According to r2SCAN, RhY₄Se₂S (P2/m, monoclinic) has an elastic constant C44 of 55.6 GPa, an elastic constant C55 of 35.6 GPa, an elastic constant C66 of 44.5 GPa, an elastic constant C15 of -4.9 GPa, an elastic constant C25 of 12.9 GPa and an elastic constant C35 of -0.1 GPa. At the r2SCAN level, NbCeO₄Cl (C2/m, monoclinic) shows an O 2p orbital occupancy per atom of 4.7, a centroid of the occupied O 2p PDOS (E_VBM = 0) of -2.15 eV, a Cl 3p orbital occupancy per atom of 5.4 and a centroid of the occupied Cl 3p PDOS (E_VBM = 0) of -0.95 eV. According to r2SCAN+U, EuAu (Pnma) has an average spin moment per Eu atom including induced moments of 7.29 Bohr magnetons. According to r2SCAN+rVV10, Zn3PI2Br (Pm) has a Zn–P nearest-neighbor distance of 2.28 Å, a Zn–Br nearest-neighbor distance of 2.60 Å and a Zn–I nearest-neighbor distance of 2.60 Å. At the r2SCAN level, Y2HfP3 (I4/mmm) shows a volume-specific absorption cross-section σ_abs/V of a small sphere in H₂O (400–700 nm) of 12 μm²/μm³ and a volume-specific absorption cross-section σ_abs/V of a small sphere in H₂O (700–1350 nm) of 13 μm²/μm³. At the r2SCAN+rVV10 level, Ho₂NdNa₃Se₆ (C2/m, monoclinic) shows a Ho–Se nearest-neighbor distance of 2.85 Å, a Nd–Se nearest-neighbor distance of 2.94 Å and a Na–Se nearest-neighbor distance of 2.95 Å. According to r2SCAN, YCr5Fe7 (Imm2) has a net magnetic moment μ of 1.02 μB/atom. At the r2SCAN level, Zr₄CSb₂P (P3̄m1, trigonal) shows a calculated band gap with SOC of 0.00 eV. At the r2SCAN level, La2Rh4AuSn3 (P-4m2) shows a La 5d partial density of states at the Fermi level per eV per La atom of 0.56, a La 4f partial density of states at the Fermi level per eV per La atom of 0.084, a Rh 4d partial density of states at the Fermi level per eV per Rh atom of 0.46, an Au 5d partial density of states at the Fermi level per eV per Au atom of 0.13, a Sn 5s partial density of states at the Fermi level per eV per Sn atom of 0.062 and a Sn 5p partial density of states at the Fermi level per eV per Sn atom of 0.37. According to r2SCAN+rVV10, PtAsS₄ (C2/m, monoclinic) has a resistivity × MFP, worst axis of 112 ×10⁻¹⁶ Ω m². At the r2SCAN+rVV10 level, UIn₃Y₃Te₈ (R3̄m, rhombohedral) shows an energy above the convex hull of 48 meV per atom, an atomisation energy per atom of 4.23 eV/atom and a ρ of 5.91 g/cc. According to r2SCAN, BaAg2Ga (R-3m) has a Ba 5p orbital occupancy per atom of 6.0, a Ba 5p-band center vs. EF (occupied states) of -14.21 eV, an Ag 4d orbital occupancy per atom of 9.8, an Ag 4d-band center vs. EF (occupied states) of -5.09 eV, a Ga 4s orbital occupancy per atom of 1.5 and a Ga 4s-band center vs. EF (occupied states) of -6.33 eV. According to r2SCAN+rVV10, C₃H₁₄FInN₂O₆P₂ (P1̄, triclinic) has a Bader volume averaged over F sites of 15.0 Å³. At the r2SCAN+rVV10 level, BiNa₂AsTe₄ (P2/m, monoclinic) shows a volume per atom of 30.4 A^3/atom. According to r2SCAN, Ru₂LaCaGe₂ (P4mm, tetragonal) has a volume per atom of 21.4 A^3/atom. According to r2SCAN shifted to the HSE06 gap, PdAgLiF₆ (P3̄1c, trigonal) has a calculated onset energy in excess of the band gap Eg of 0.03 eV, an E_onset (direct absorption, α = 10/μm) of 2.27 eV, a direct absorption coefficient at 589 nm of 0.00 per μm and a photovoltaic efficiency limit of a 0.5 μm film from direct optical transitions of 18.4 %. At the r2SCAN level, Al₃Zn₂Ag₂ (C2/m, monoclinic) shows an unscreened Drude plasma energy of 6.75 eV, a smallest principal value of unscreened ħω_p of 5.30 eV, a lowest plasmon excitation energy of 13.03 eV, a plasmonic figure of merit −ε′/ε″ at 633 nm of 0.58, an opaque-surface solar absorptance α_sol of 23 % and a luminous transmittance T_lum for a 10 nm thin film of 11 %. According to r2SCAN, Mn14FeGa (Cmmm) has a net magnetic moment μ of 0.49 μB/atom. According to r2SCAN, NiTa₄Ge (I422, tetragonal) has a Bader volume averaged over Ta sites of 16.3 Å³, a Bader volume averaged over Ni sites of 14.6 Å³ and a Bader volume averaged over Ge sites of 16.8 Å³. According to r2SCAN, Pt₂YLa₂ (P4/mbm, tetragonal) has a volume-specific absorption cross-section σ_abs/V of a small sphere in H₂O (400–700 nm) of 20 μm²/μm³ and a volume-specific absorption cross-section σ_abs/V of a small sphere in H₂O (700–1350 nm) of 5.2 μm²/μm³. At the r2SCAN level, Be₄Na₁₀Si₄O₁₇ (P4̄3m, cubic) shows a CBM effective mass of 0.49 m₀. According to r2SCAN, OsSrNa₂O₆ (P2₁/c, monoclinic) has an electron effective mass at 6° from the a axis of 0.65 m₀, an electron effective mass along the b axis of 0.80 m₀ and an electron effective mass at 6° from the normal to the ab plane of 1.6 m₀. According to r2SCAN, Mg₂Ca₃Sr₂ (Cmmm, orthorhombic) has a ρ of 2.02 g/cc. According to r2SCAN, CuRb₆Si₂O₈ (P1̄, triclinic) has an energy above the convex hull of 0.0 meV per atom, an atomisation energy per atom of 4.53 eV/atom and a ρ of 3.91 g/cc.